* orthorhombic WMo₂Si₆ in #21: PBEsol lattice constant a 4.575 angstrom, length of lattice vector b 7.918 angstrom, c lattice constant 6.575 angstrom, volumetric mass density 7.588 g/cm³, mean NN distance 2.550 angstrom, min. internuclear distance 2.541 angstrom
* Fe₃Sn, thin film exposing the (0001) face, about 8 Å thick, with Re for the outermost Sn: WC (remark: doubtful) mean density of states in a window of roughly ±0.2 eV centred on EF 1.095 states/eV per atom, DOS spin polarization near EF -49.94 %, maximum spin magnetic moment on a single atom 2.291 Bohr magnetons
* SiC4 in R3m, N substituting for C (site 8 of 8), 1 in 32: PBE substitutional energy -0.73 eV
* orthorhombic ordered NbAs₀.₅P₀.₅ in #44, (010) face, 3.4 Å film: PBEsol ionization potential (IP) 4.92 eV
* low quartz (SiO₂), (0001) face, 12.7 Å film: PBE+D3(BJ) E_vac − E_CBM 4.53 eV [experiment: SiO2 (phase not stated): electron affinity = 0.9 eV]
* hexagonal TaN in #194: r²SCAN+rVV10 (remark: doubtful: it includes the strain energy of another functional's geometry) formation energy -1.15 eV per atom [experiment: TaN (phase not stated): formation enthalpy = -250.8 kJ/mol, or -1.2998 eV/atom (298.15 K)]
* monoclinic CdZn₂O₃ in #4: HSE06 computed largest Eg near the Fermi energy 1.812 eV, computed energy separation between the highest filled and lowest empty states 1.812 eV
* hexagonal TiNbInC in #187, N dopant on a C site, 1 in 8: PBE mean density of states in a window of roughly ±0.4 eV centred on EF 0.410 states/eV per atom
* Mg6Zn3CdO10 in Pm: PBE orientationally averaged effective hole mass (harmonic average) 1.116 m0, excess enthalpy over a mechanical mixture of R3̄m Mg₃Zn₂O₅ and R3̄m Mg₃Cd₂O₅ 12.81 meV atom⁻¹
* Janus SnSSe in P3m1, sheet, 1 layer: r²SCAN+rVV10 cleavage energy 0.27 J/m^2
* trigonal Mg₃Zn₂CdTe₆ in #157: PBEsol CBM effective mass 0.11 m0
* zinc-blende AlP in F-43m: PBE0@PBE computed electronic band gap 2.95 eV [experiment: band gap = 2.5 eV (300 K)]